crystal, system, method, remark, "electron affinity (E_vac − bulk E_C), higher-E_vac face [eV]", "electron affinity χ of the lower-E_vac face, referenced to the bulk conduction band minimum [eV]"
vacuum-separated ZrO2 (100) slab containing 6 cation planes and constructed from the non-centrosymmetric orthorhombic structure (space group Pca2_1), "[001] polar axis, nitrogen replacing surface oxygen, 1 × (2 N for 3 O) per face per 26 Å²", r2SCAN+rVV10, not checked against measurements; the k-mesh can miss a band edge, 3.19, 3.15